DFT results

Task: estimate the DFT (LDA) result for a (101) slab of C16 Zr2Ni (10.2-Å-thick slab).
Answer: electron work function 3.79 eV

Task: estimate the optB88-vdW result for a neutral Ta-site vacancy (VTa) (site 1 of 2) in orthorhombic ordered TaW0.5Mo0.5S4 (Pmm2) (24-atom host supercell, chemical potentials taken from the elemental phases).
Answer: defect formation energy 6.11 eV

Q: What does PBE0@PBE give for a (11-20) slab of trigonal ordered CdSe0.5Te0.5 (P3m1) (4.5-Å-thick slab)?
A: The ionisation energy is 6.63 eV.

Task: estimate the DFT-PBEsol result for rhombohedral ScAlO3 (R3c).
Answer: calculated electronic band gap 4.67 eV

Task: estimate the MACE-MPA-0 (machine-learned potential) result for a (10-11) slab of rhombohedral Ti3O2 (R-3c) (6.3-Å-thick slab).
Answer: surface energy 1.73 J m-2

Task: estimate the DFT-PBEsol result for a neutral O-site vacancy (VO) (next to 2 Pt and 1 Rh) in orthorhombic RhPtO4 (Cmmm) (24-atom host supercell).
Answer: density of states within about 0.4 eV of the Fermi energy 0.634 states/eV per atom

Q: What does revPBE give for rhombohedral TiRuO3 (R3c)?
A: The directional harmonic mean hole mass ⟨1/mh*⟩⁻¹ is 1.002 m₀.

Task: estimate the PBE+D3(BJ) result for an ultrathin sheet of monoclinic ReWS4 (Pm) (1 monolayer).
Answer: avg. NN distance rNN 2.395 Å, height difference Δz between the highest and lowest atoms 3.300 Å, cell length a 3.116 Å and b 5.496 Å

Q: What does PET-OMat-S+D3(BJ) (machine-learned potential) give for a neutral B-site vacancy (VB) in trigonal AlBNP (P3m1) (36-atom host supercell, chemical potentials taken from the elemental phases)?
A: The defect formation energy is 2.76 eV.

Q: What does DFT-PBE give for a neutral Al vacancy (site 3 of 5) in WMoAl10 (P312) (36-atom cell) (remark: doubtful: the average over energy may be far from the value at the Fermi level itself, and can even change the other way)?
A: The density of states within about 0.4 eV of the Fermi energy is 0.273 states/eV per atom.

Q: What does PBE+D3(BJ) give for trigonal ordered InSe0.5S0.5 (P3m1)?
A: The Voigt–Reuss–Hill shear modulus is 15.64 GPa, the Hill-averaged Young's modulus is 39.60 GPa, the second-order elastic constant C11 is 68.03 GPa, the second-order elastic constant C12 is 23.37 GPa, the second-order elastic constant C13 is 13.43 GPa and the second-order elastic constant C33 is 34.85 GPa.

Q: What does DFT-PBEsol give for a neutral O vacancy (site 4 of 8) in NbWTi2O8 (Pm) (24-atom cell, from the pure elements) (remark: doubtful: it includes the strain energy of another functional's geometry)?
A: The defect formation energy is 5.79 eV.

Q: What does DFT-PBE give for Ba2TiNbO6 (P4/mmm)?
A: The E_f is -2.99 eV per atom.

Q: What does rSCAN give for a Pb dopant on an Al site (PbAl) (next to 1 As and 3 P) in orthorhombic ordered AlP0.75As0.25 (Amm2) (sublattice concentration 1/16) (remark: doubtful: it includes the strain energy of another functional's geometry)?
A: The substitution energy is 2.69 eV.

Q: What does RPBE give for a (010) slab of orthorhombic PtCuAl (Ima2) (13.1-Å-thick slab)?
A: The electron work function is 4.39 eV.

Experimentally, NiO (R-3m) has an ordered moment of 2 μB (rhombohedral, for Ni, neutron diffraction).
Q: What does LDA+U give for rhombohedral NiO (R-3m)?
A: The largest local spin magnetic moment μ_spin is 1.687 μB.